DFT results

Cr$_2$Pu$_5$S$_{12}$ (space group C2/m, no. 12) by r²SCAN -> other spins edge below the valence band top 0.86 eV, other spins edge above the conduction band bottom 1.31 eV
Ag$_3$PuI$_2$F$_6$ (space group C2/m, no. 12) by r2SCAN+U -> other spins edge below the valence band top 0.02 eV, other spins edge above the conduction band bottom 0.45 eV
Rb2TlNpBr6 (space group P21/c) by r2SCAN+U -> other spins edge below the valence band top 1.10 eV, other spins edge above the conduction band bottom 0.65 eV
C$_{26}$H$_{24}$CuN$_6$O$_6$ (space group P-1, no. 2) by r2SCAN+rVV10 -> other spins edge below the valence band top 0.32 eV, other spins edge above the conduction band bottom 0.36 eV
Ce$_3$Si$_2$S$_8$I (space group C2/c, no. 15) by r²SCAN -> other spins edge below the valence band top 0.02 eV, other spins edge above the conduction band bottom 0.08 eV
CrNiAgF6 (space group No. 163) by r2SCAN+U -> other spins edge below the valence band top 0.07 eV, other spins edge above the conduction band bottom 0.43 eV
BaCr(PO$_4$)$_2$ (space group C2/m, no. 12) by r2SCAN+U -> other spins edge below the valence band top 0.43 eV, other spins edge above the conduction band bottom 2.32 eV
Pb$_4$Eu$_3$BiO$_{14}$ (space group R-3m, no. 166) by r²SCAN -> other spins edge below the valence band top 0.28 eV, other spins edge above the conduction band bottom 1.28 eV
Rb2MgPu2Se6 (space group C2/m) by r2SCAN+rVV10 -> other spins edge below the valence band top 0.48 eV, other spins edge above the conduction band bottom 1.39 eV
FeCrF$_5$ (space group P-1, no. 2) by r2SCAN+U -> other spins edge below the valence band top 1.17 eV, other spins edge above the conduction band bottom 0.06 eV
Rb2CmF6 (space group P-62m) by r²SCAN -> other spins edge below the valence band top 0.22 eV, other spins edge above the conduction band bottom 3.04 eV
NaBa$_3$MoO$_6$ (space group C2/c, no. 15) by r2SCAN+U -> other spins edge below the valence band top 1.58 eV, other spins edge above the conduction band bottom 0.43 eV
Pb$_8$Fe$_3$F$_{24}$ (space group P-1, no. 2) by r2SCAN+U -> other spins edge below the valence band top 1.81 eV, other spins edge above the conduction band bottom 1.83 eV
NaCaCoF$_6$ (space group C2, no. 5) by r2SCAN+U -> other spins edge below the valence band top 0.06 eV, other spins edge above the conduction band bottom 0.15 eV
K$_2$CrF$_6$ (space group P6$_3$mc, no. 186) by r2SCAN+U -> other spins edge below the valence band top 1.54 eV, other spins edge above the conduction band bottom 1.47 eV
BaLaPuO$_6$ (space group P-31c, no. 163) by r2SCAN+U -> other spins edge below the valence band top 0.03 eV, other spins edge above the conduction band bottom 0.21 eV
ZnV$_3$O(PO$_4$)$_3$ (space group P2$_1$, no. 4) by r2SCAN+U -> other spins edge below the valence band top 1.90 eV, other spins edge above the conduction band bottom 1.22 eV
CsPu$_3$O$_9$ (space group P-1, no. 2) by r2SCAN+U -> other spins edge below the valence band top 0.66 eV, other spins edge above the conduction band bottom 0.74 eV
Cs$_7$Fe$_4$S$_8$ (space group Cc, no. 9) by r2SCAN+rVV10 -> other spins edge below the valence band top 0.19 eV, other spins edge above the conduction band bottom 0.51 eV
ZnSnVF$_6$ (space group P-31c, no. 163) by r2SCAN+U -> other spins edge below the valence band top 2.27 eV, other spins edge above the conduction band bottom 0.11 eV
In$_3$PaBr$_7$ (space group Cm, no. 8) by r2SCAN+rVV10 -> other spins edge below the valence band top 0.85 eV, other spins edge above the conduction band bottom 0.53 eV
DyMnO$_3$ (space group P6$_3$cm, no. 185) by r2SCAN+U -> other spins edge below the valence band top 0.45 eV, other spins edge above the conduction band bottom 0.61 eV
LaFe$_{12}$O$_{19}$ (space group P6$_3$/mmc, no. 194) by r2SCAN+U -> other spins edge below the valence band top 1.18 eV, other spins edge above the conduction band bottom 0.53 eV
KSnVCl6 (space group P312) by r2SCAN+U+rVV10 -> other spins edge below the valence band top 0.51 eV, other spins edge above the conduction band bottom 1.49 eV